HgZnAsO$_{4}$ (P$\bar{1}$, #2) / DFT-HSE06 / calculated direct gap E$_{g}$^dir 4.01 eV
ScTiRuB$_{2}$ (Pmc2$_{1}$, #26) / DFT-PBEsol / theoretical density 6.22 g cm⁻³ / density of states at the Fermi level 0.26 per eV per atom
TcO$_{3}$ (Pm$\bar{3}$m, #221) / DFT-r2SCAN / average volume per atom 13.0 Å^3/atom
ScHSe (P$\bar{6}$m2, #187) / derived from a calculation of masses (PBEsol's bands fitted to HSE06's, with spin-orbit coupling) / limited conduction-band DOS effective mass from HSE06 1.07 m_0
Ni2ZrAl (Fm-3m) / phonons alone in r²SCAN, at 300 K / electronic mean free path ℓ at room temperature calculated with r²SCAN 2.0 nm
monoclinic NbIrO2Cl4 (C2/m) / r²SCAN+rVV10 / average volume per atom 19.1 Å^3/atom
K$_{3}$Ba$_{3}$AsP$_{2}$ (Imm2, #44) / r²SCAN+rVV10 (remark: without LO-TO splitting) / highest Γ-point phonon frequency 197 cm-1
LuHf$_{2}$Nb$_{3}$In$_{2}$ (P4/mmm, #123) / r²SCAN+rVV10 / average volume per atom 20.8 Å^3/atom
PdGa$_{2}$Se$_{4}$ (I4/m, #87), start: r²SCAN / GW (G0W0@r²SCAN) / calculated energy gap 2.41 eV
RbLuF$_{4}$ (P4/mbm, #127) / DFT-r2SCAN / theoretical density 4.91 g cm⁻³ / atomization energy per atom 5.29 eV/atom
ThZr$_{2}$B$_{6}$ (P6/mmm, #191) / DFT-r2SCAN / enthalpy of formation -0.87 eV/atom
Rb$_{2}$MnCl$_{6}$ (Fm$\bar{3}$m, #225) / r²SCAN+U+rVV10 / theoretical density 3.13 g cm⁻³ / E$_{hull}$ (compound itself excluded from the hull) -36 meV atom⁻¹